Calculated properties

formula, symmetry, method, bulk modulus B [GPa]
CdO₆Sr₂Te, "C2/m, No. 12", SevenNet-0+D3(BJ) (machine-learned potential), 114